We ran r²SCAN on a (100) surface slab of Ta-Nb-W-Mo compound TaNb$_{2}$W$_{2}$Mo (~10 Å thick, indexed on the ordered crystal's axes) and found that its mean density of states in a window of roughly ±0.2 eV centred on E$_{F}$ is 1.182 states/eV per atom.